With r2SCAN+D3(BJ), we obtain for the Moᵢ× defect in Mo₃ReS₆Se₂ [Cm, no. 8] (simulation box of 24 atoms) (remark: doubtful: the cells may differ in a second way, such as a distortion that only some of them made, so their differences needn't come from the stated change) a DOS near EF (about ±0.4 eV) of 0.330 states/eV per atom.
With RPBE, we obtain for a sheet of NbSnS4 [P2/m] (3 layers) a DOS near EF (about ±0.2 eV) of 0.444 states/eV per atom.